Formula; Space group; System; Theory; Remark; Result
Sc5YN6; C2/m; neutral Sc monovacancy (V_Sc) (site 1 of 3), 24-atom supercell; DFT (PBEsol); doubtful; "net spin moment of the cell 0.005 μB; largest spin moment on one atom 0.001 μB"
ordered Ge0.5Si0.5O2; P21; (001) surface plane, t_film = 7.1 Å; HSE06@PBE; -; ionization potential 9.51 eV
TaTiSi4; Amm2; -; DFT (PBEsol); -; density of states within about 0.4 eV of the Fermi level 0.405 states/eV per atom
monoclinic NaOH; P21/m; (010) surface, 11.8 Å film; PBE+D3; -; electron affinity 1.02 eV